{"formula": "stannite-type copper zinc germanium sulfide", "xc": "PBEsol", "volume [Å³/atom]": 18.2}
{"formula": "Ti5Cd3", "sg": "Cmmm", "xc": "HSE06", "volume [Å³/atom]": 18.1}
{"formula": "YScN2", "sg": "#5", "case": "-1% biaxial strain in the (010) plane", "xc": "PBEsol", "volume [Å³/atom]": 12.6}
{"formula": "Al3Y3AgCuCd", "sg": "#174", "xc": "PET-MAD-S 1.6 (machine-learned potential)", "volume [Å³/atom]": 21.1}
{"formula": "HfRuNiSi2", "sg": "Cccm", "xc": "PBEsol", "volume [Å³/atom]": 14.2}
{"formula": "Rb2TeCl4Br2", "sg": "#139", "case": "-1.6% uniaxial strain along [110]", "xc": "CHGNet 0.3.0 (machine-learned potential)", "volume [Å³/atom]": 34.0}
{"formula": "C8H6Te2", "sg": "P21/c", "case": "at 0.5 GPa", "xc": "r2SCAN+D3(BJ)", "volume [Å³/atom]": 12.9}
{"formula": "MgHgS2", "sg": "#8", "xc": "PBEsol", "volume [Å³/atom]": 23.9}
{"formula": "double perovskite Cs2CuBiCl6", "sg": "#225", "xc": "MACE-MPA-0 (machine-learned potential)", "remark": "doubtful: it relaxed to a cell whose proportions differ from the given one's by over 8%", "volume [Å³/atom]": 32.5}
{"formula": "Sr2FeCuO4", "sg": "#12", "case": "at 3 GPa", "xc": "r2SCAN", "volume [Å³/atom]": 14.4}
{"formula": "Ti3Pt4Bi4", "sg": "#121", "case": "+1% biaxial strain in the (100) plane", "xc": "PET-OMAD-S (machine-learned potential)", "volume [Å³/atom]": 22.7}
{"formula": "PbNbNO2", "sg": "#123", "case": "at 3 GPa", "xc": "PBEsol", "volume [Å³/atom]": 13.0}
{"formula": "InGaAl2BAs5", "sg": "#8", "xc": "PBEsol", "volume [Å³/atom]": 21.7}
{"formula": "BeCdSi2As4", "sg": "#82", "xc": "r2SCAN", "volume [Å³/atom]": 21.4}
{"formula": "1T-VSe2", "sg": "P-3m1", "case": "at 0.5 GPa", "xc": "rVV10", "volume [Å³/atom]": 20.6}
{"formula": "BiSeBr", "sg": "P3m1", "xc": "PET-OMat-S+D3(BJ) (machine-learned potential)", "volume [Å³/atom]": 31.4}